Simulation summary

DFT-r2SCAN predicts that TlZr [P4/mmm, no. 123] has a reflectance (450 nm) of 50 %, a reflectance (550 nm) of 48 %, a reflectance (633 nm) of 49 % and a reflectance (650 nm) of 48 %. DFT-r2SCAN predicts that Ag<sub>2</sub>In<sub>3</sub>La<sub>3</sub>Pd [P-62m, no. 189] has a reflectance (450 nm) of 50 %, a reflectance (550 nm) of 56 %, a reflectance (633 nm) of 55 % and a reflectance (650 nm) of 55 %.